DFT results

| Formula | Space group | System | Method | Remark | Result | experimental value |
|---|---|---|---|---|---|---|
| CaMg₁₅W₈O₄₀ | Cm, monoclinic | - | r²SCANh | - | theoretical band gap 3.77 eV | - |
| HgGeTe | P3m1, trigonal | - | r²SCAN+rVV10 | - | density 8.19 g/cm³; energy above competing phases 133 meV/atom; cohesive energy 2.40 eV/atom; states at Fermi level 0.21 per eV per atom | - |
| Mg₄Pt₂AlSi | P6̄m2, hexagonal | - | r²SCAN+rVV10 | - | shear modulus 68 GPa; Young's modulus 169 GPa | - |
| Sn₂Sb₂Te₄S | P3̄m1, trigonal | - | DFT-r2SCAN | - | theoretical band gap 0.39 eV | - |
| Zr₂HgN(0001) surface | P6₃/mmc, hexagonal | - | DFT-r2SCAN | - | surface energy 1.71 J/m² | - |
| AuSn15Te16 | R3m | - | r²SCAN+rVV10 | - | bulk modulus 34 GPa | - |
| ThFeIr2 | P4/mmm | (100) surface | DFT-r2SCAN | - | surface energy 1.29 J/m² | - |
| Ti₁₆C₅N₃(1 1 0) surface | Cm, monoclinic | - | DFT-r2SCAN | - | surface energy 2.37 J/m² | - |
| wolframite-type scandium orthotantalate | P2/c, monoclinic | - | DFT-r2SCAN | - | shear modulus 79.4 GPa; Young's modulus 209 GPa | - |
| TaMn₂Al₅ | I4/mmm, tetragonal | - | DFT-r2SCAN | - | elongation of the equilibrium shape 1.02; flatness of the equilibrium shape 1; share of the equilibrium shape on its main form of face 84 %; mean surface energy of the equilibrium shape 1.49 J/m²; formation energy of a 5 nm particle -0.129 eV per atom; sphericity of the equilibrium shape 0.90 | - |
| Cu7Ag | Pmmm | - | RPBE | −0.34 eV on another face | adsorption energy of H less that of OH by RPBE 0.00 eV | - |
| neodymium iridate pyrochlore | - | - | DFT-r2SCAN | - | density 9.28 g/cm³ | - |
| Be8Al8RuSi7N24 | P1 | - | DFT-r2SCAN | - | theoretical band gap 1.63 eV | - |
| KPrMo2O8 | I-4 | (101) surface | DFT-r2SCAN | - | surface energy 0.69 J/m² | - |
| Mg₂ZnTe₃ | Cc, monoclinic | start: r²SCAN | GW (G0W0@r²SCAN) | - | theoretical band gap 3.53 eV | - |
| ThBC | P4₁22, tetragonal | - | DFT-r2SCAN | - | formation energy -0.58 eV per atom | - |
| AgCuCdSiS4 | Pc | - | DFT-r2SCAN | - | volume 20.6 Å³ per atom | - |
| ordered ZnSnSb₁.₅P₀.₅ | C2, monoclinic | silver interstitial defect (Agᵢ) | r²SCAN+rVV10 | - | volume that one added Ag atom takes up 22.9 Å³; change of the cell's net moment with one Ag atom added 0.00 μB | - |
| CaLaAlO₄(1 0 1) surface | I4mm, tetragonal | - | DFT-r2SCAN | - | surface energy 1.47 J/m² | - |
| Ti₃Bi | Cmcm, orthorhombic | - | DFT-PBEsol | - | formation energy -0.17 eV per atom | - |
| K6OI4 | R-3c | - | derived from HSE06, and from the study of self-trapping (r²SCAN, with the carrier's self-interaction removed), with any spin-orbit correction | - | theoretical band gap, with any spin-orbit shift, less the depth of the self-trapped hole's level 1.73 eV | - |
| Ag₁₆BiMg₈Ga₇F₅₆ | C2/m, monoclinic | - | DFT-r2SCAN | - | net magnetic moment 0.00 μB per atom | - |
| Cs₂SnTe₄ | Pnma, orthorhombic | - | G0W0@r²SCAN (with r²SCAN's spin-orbit coupling added) | - | theoretical least direct gap by G0W0 with spin-orbit coupling 1.41 eV; theoretical excess of the least direct gap over the band gap by G0W0 with spin-orbit coupling 0.05 eV | - |
| Nb₂BeGe | P2₁/m, monoclinic | - | DFT-r2SCAN | - | net magnetic moment 0.00 μB per atom | - |
| Cs₁₆Ag₇Nd₈MgBr₄₈ | Fm3̄m, cubic | - | HSEsol | 4f levels left out | theoretical band gap 0.00 eV | - |
| ordered Sn₀.₅Ge₀.₂₅Si₀.₂₅ | I4̄2d, tetragonal | - | DFT-r2SCAN | - | bulk modulus 59 GPa | - |
| sodium triphosphate | C2/c, monoclinic | - | r²SCAN+rVV10 | - | density 2.70 g/cm³; energy above competing phases -3 meV/atom; cohesive energy 4.94 eV/atom | Na5P3O10 (phase not stated): density = 2.55 g/cm³ |
| Mg2MnSbO6 | P1 | - | r²SCAN+U | - | bulk modulus 168 GPa | - |
| ordered In₀.₅Ga₁.₅O₃ | Cm, monoclinic | - | DFT-HSE06 | - | formation energy -1.79 eV per atom | - |
| lithium tetrabromopalladate(1 1 1) surface | Cmce, orthorhombic | - | r²SCAN+rVV10 | - | surface energy 0.26 J/m² | - |
| ordered Sr₀.₂₅Ca₀.₇₅O | R3̄m, rhombohedral | - | r²SCAN+rVV10 | - | net magnetic moment 0.00 μB per atom | - |
| MnCoAl₂(1 0 2) surface | P4/mmm, tetragonal | - | DFT-r2SCAN | on (102), next to Al and Mn | barrier to splitting adsorbed N2 in r2SCAN 1.16 eV; barrier to splitting gaseous N2 in r2SCAN 0.87 eV; energy of N2's fragments side by side in r2SCAN -1.27 eV; transition-state energy for splitting N2 in r2SCAN 0.869 eV | - |